{"compound": "SrLaFeTiO6", "space_group": "F-43m", "method": "r²SCAN", "magnetic moment [μ_B/atom]": 0.50}
{"compound": "Ba3MgMnO6", "space_group": "R-3c, rhombohedral", "method": "PBE+U", "magnetic moment [μ_B/atom]": 0.00}
{"compound": "ilmenite TiFeO3", "space_group": "R-3", "system": "-2.4% biaxial strain in the (0001) plane", "method": "PBE", "magnetic moment [μ_B/atom]": 0.80}
{"compound": "MgCoO2", "space_group": "R-3m, rhombohedral", "method": "vdW-DF2", "magnetic moment [μ_B/atom]": 0.75}